a-SiO2-BaO (36 mol% BaO, balance SiO2)
functional: r2SCAN+rVV10
remark: a learned potential made the glass
density: 3.767 g cm⁻³
Young's modulus: 57.1 GPa
average number of nearest neighbors per cation: 5.36
average bond length: 2.259 Å
energy of formation from the elements: -3.14 eV per atom

amorphous In56Zn35Sn9 oxide
functional: r2SCAN+rVV10
remark: a learned potential made the glass
density: 6.574 g cm⁻³
Young's modulus: 111 GPa
average number of nearest neighbors per cation: 5.26
average bond length: 2.108 Å
energy of formation from the elements: -1.71 eV per atom

a-Bi2O3-ZrO2-HfO2 (33.3 mol% Bi2O3 and 20 mol% HfO2, balance ZrO2)
functional: r2SCAN+rVV10
remark: a learned potential made the glass
density: 7.705 g cm⁻³
Young's modulus: 78.2 GPa
average number of nearest neighbors per cation: 5.76
average bond length: 2.198 Å
energy of formation from the elements: -2.59 eV per atom

a-Al2O3-HfO2 (46 mol% Al2O3, balance HfO2)
functional: r2SCAN+rVV10
remark: a learned potential made the glass
density: 6.010 g cm⁻³
Young's modulus: 162 GPa
average number of nearest neighbors per cation: 5.29
average bond length: 1.944 Å
energy of formation from the elements: -3.42 eV per atom

amorphous Fe68Nb16Si16 alloy
functional: r²SCAN
remark: a learned potential made the glass
density: 7.404 g cm⁻³
mean coordination number: 12.5
average bond length: 2.636 Å
energy of formation from the elements: -0.0332 eV per atom

amorphous Cu8Ti13Zr79 alloy
functional: r²SCAN
remark: a learned potential made the glass
density: 6.406 g cm⁻³
mean coordination number: 12.2
average bond length: 3.126 Å
energy of formation from the elements: 0.0994 eV per atom

a-Al2O3-HfO2-Y2O3 (33.3 mol% HfO2 and 5.8 mol% Y2O3, balance Al2O3)
functional: r2SCAN+rVV10
remark: a learned potential made the glass
density: 4.872 g cm⁻³
Young's modulus: 153 GPa
average number of nearest neighbors per cation: 5.05
average bond length: 1.927 Å
energy of formation from the elements: -3.38 eV per atom

a-Hf0.68Y0.32OxNy (N/(N+O) = 0.1)
functional: r2SCAN+rVV10
remark: a learned potential made the glass
density: 8.244 g cm⁻³
Young's modulus: 148 GPa
average number of nearest neighbors per cation: 6.30
average bond length: 2.179 Å
energy of formation from the elements: -3.57 eV per atom

a-Ge0.25As0.25Se0.5
functional: r2SCAN+rVV10
remark: a learned potential made the glass
density: 4.519 g cm⁻³
Young's modulus: 21.5 GPa
mean coordination number: 2.75
energy of formation from the elements: -0.103 eV per atom

a-Ge41Se59
functional: r2SCAN+rVV10
remark: a learned potential made the glass
density: 4.482 g cm⁻³
Young's modulus: 21.2 GPa
mean coordination number: 2.79
average bond length: 2.423 Å
energy of formation from the elements: -0.171 eV per atom

a-SiO2-Al2O3-GeO2 (25 mol% Al2O3 and 12.5 mol% GeO2, balance SiO2)
functional: r2SCAN+rVV10
remark: a learned potential made the glass
density: 2.741 g cm⁻³
Young's modulus: 87.5 GPa
average number of nearest neighbors per cation: 4.12
average bond length: 1.702 Å
energy of formation from the elements: -2.89 eV per atom

a-Si0.67Ca0.33OxNy (N/(N+O) = 0.33)
functional: r2SCAN+rVV10
remark: a learned potential made the glass
density: 2.809 g cm⁻³
Young's modulus: 107 GPa
average number of nearest neighbors per cation: 4.67
average bond length: 1.993 Å
energy of formation from the elements: -2.48 eV per atom